DFT results

Compound	Symmetry	System	Theory	Result
BiIn3Te4	I4/mmm	-	r²SCAN+rVV10	bulk modulus 47 GPa
Pd₃Ni₇	C2/m	(112̄) facet	RPBE	adsorption energy of O by RPBE 0.23 eV; adsorption energy of CO by RPBE -1.55 eV; adsorption energy of O less that of CO by RPBE 1.78 eV
BPO₄NH₃	P1	-	HSE	calculated least direct gap 8.06 eV
Cu₂ZrAs₂	P6₃/mmc	(0001) facet	RPBE	adsorption energy of H by RPBE 0.43 eV; adsorption energy of CO by RPBE -0.14 eV; adsorption energy of H less that of CO by RPBE 0.57 eV